trigonal ordered WS₀.₅Se₁.₅ (space group P3m1), Br_S defect, 1/4 substitution | PBE+D3(BJ) (remark: doubtful) | net spin moment of the cell 0.102 μB | largest spin moment on one atom 0.025 μB
monoclinic YSc₂Al₃N₆ (space group C2), neutral Nᵢ defect, periodic cell with 36 atoms | PBEsol (remark: doubtful: the moment doesn't fit the electron count, so bands are partly filled on this k-mesh) | net spin moment of the cell 0.845 μB | largest spin moment on one atom 0.109 μB
wolframite indium tantalate, neutral In_Ta defect, periodic cell with 24 atoms | PBE | net spin moment of the cell 2 μB | largest spin moment on one atom 0.237 μB
cubic ordered Mg₀.₂₅Zn₀.₇₅O (space group P-43m), neutral Va_Zn defect, periodic cell with 32 atoms | LDA | net spin moment of the cell 2 μB | largest spin moment on one atom 0.299 μB